- ScHf2Si2 (scandium hafnium silicide) [P4/mbm]: DFT (r2SCAN) mean imaginary part of the interband dielectric function from 800 to 2500 nm 31